{"compound": "ordered CaAl0.5In1.5O4", "space_group": "Pm, no. 6", "method": "r²SCAN+D4", "harmonic average of the effective mass of holes over crystal directions [m0]": 2.190}
{"compound": "BaMgSe2", "space_group": "Cmcm", "method": "DFT (LDA)", "harmonic average of the effective mass of holes over crystal directions [m0]": 0.478}
{"compound": "CaSnN2", "space_group": "I-42d, no. 122", "method": "DFT-PBEsol", "harmonic average of the effective mass of holes over crystal directions [m0]": 0.679}
{"compound": "CsCdAs", "space_group": "C2/m", "method": "r²SCAN+D3(BJ)", "remark": "doubtful", "harmonic average of the effective mass of holes over crystal directions [m0]": 0.410}